CaHf2N3 [C2/m] was studied in r2SCAN meta-GGA, where its contrast of the reflectance between polarisations at 555 nm equals 2 points.
CsMo3S3 [P63/m] was studied in r2SCAN meta-GGA, where its contrast of the reflectance between polarisations at 555 nm equals 16 points.
ScAl19N18 [P3m1] was studied in r2SCAN meta-GGA, where its contrast of the reflectance between polarisations at 555 nm equals 10 points.
Sc5HfTi2N8 [C2/m] was studied in r2SCAN meta-GGA, where its contrast of the reflectance between polarisations at 555 nm equals 1 points.
K7PuB48 [Pm-3m] (wavelength: 555, thickness: 200) was studied in r2SCAN meta-GGA, where its contrast of the reflectance between polarisations at 555 nm equals 0 points.
Within r2SCAN+rVV10, CaY4BiSe4 [I4/m] is found to have a contrast of the reflectance between polarisations at 555 nm of 5 points.
Ca2Th3P4 [R-3m] was studied in r2SCAN meta-GGA, where its contrast of the reflectance between polarisations at 555 nm equals 3 points.
Within r2SCAN meta-GGA, MgZrTi2N4 [P4/mmm] is found to have a contrast of the reflectance between polarisations at 555 nm of 6 points.